formula	symmetry	case	functional	remark	substitution energy [eV]
Pd13Cu3	Amm2	Li substituting for Pd (site 3 of 7), 1 in 26	r²SCAN+rVV10	doubtful: it includes the strain energy of another functional's geometry	-0.9
vesignieite (BaH₂Cu₃V₂O₁₀)	No. 12	P-for-O substitution (P_O) (site 1 of 4), 1-in-20 replacement	optB88-vdW	not the ground state; doubtful: it includes the strain energy of another functional's geometry	3.7
NbBi₂KO₆	No. 15	Ba-for-K substitution (Ba_K), 1-in-4 replacement	OFR2	doubtful: it includes the strain energy of another functional's geometry	-0.9
Sn3Si5C6Ge2	P1	B substituting for C (site 4 of 6), 1 in 12	DFT (PBEsol)	doubtful	-0.7
Sc2InC	R-3m	Zn substituting for In, 1 in 7	DFT (r2SCAN)	-	0.9
Rh₃BaGe₂	No. 191	As-for-Ge substitution (As_Ge), 1-in-12 replacement	MACE-MPA-0 (machine-learned potential)	-	0.2
zinc-blende beryllium sulfide	-	Sn-for-Be substitution (Sn_Be), 1-in-27 replacement	rev-vdW-DF2	doubtful: it includes the strain energy of another functional's geometry	4.9
B2 VRu	Pm-3m	Cu substituting for V, 1 in 16	DFT (r2SCAN)	-	-0.4
ordered PtSSe₀.₅Te₀.₅	No. 156	Cl-for-Te substitution (Cl_Te) (site 2 of 2), 1-in-6 replacement	PET-OMat-S (machine-learned potential)	doubtful: it includes the strain energy of another functional's geometry	0.0
Ti2Ru3RhAl2	Pmm2	Fe substituting for Ru (next to 2 Al, 2 Rh, 4 Ru and 6 Ti), 1 in 12	PET-OMat-S (machine-learned potential)	-	0.7
Ti₃B₄	No. 12	Ga-for-B substitution (Ga_B) (3-fold site), 1-in-20 replacement	DFT (r2SCAN)	-	3.4
CaPd12	P6/mmm	Co substituting for Pd (10-fold site), 1 in 36	DFT (r2SCAN)	-	-0.1